First-principles data

Task: estimate the HSE06+D3(BJ) result for C₁₂H₈Br₂AuN₄ (P1̄, #2) (at a pressure of 7.5 GPa) (remark: doubtful: the average over energy may be far from the value at the Fermi level itself, and can even change the other way).
Answer: D(E) averaged from about 0.4 eV below to about 0.4 eV above E_F 0.101 states/eV per atom

Task: estimate the DFT (r2SCAN) result for Y₂InGa₂N₅ (I4mm, #107).
Answer: atomic volume 12.5 Å^3/atom